{"compound": "wurtzite GaN", "space_group": "P63mc", "system": "Sc on Ga's site next to a vacancy of Ga, charge -2, spin 1/2, about C1 symmetry, nucleus: Ga with 4 N at 1.92 to 1.96 Å, 1.92 Å from the atom with the most spin, the lower in isotropic coupling's size of 2 such", "method": "PBEsol on HSE06 geometries", "⁶⁹Ga quadrupole coupling constant [MHz]": 13.8, "Voronoi spin population of the atom [electrons]": -0.002}